Simulation summary

compound  symmetry  method  result
CdAlAsSe  R3m  LDA  volume 24.6 Å³/atom
BaAu2O2  I41/amd  r2SCAN  electron effective mass 0.34 m_e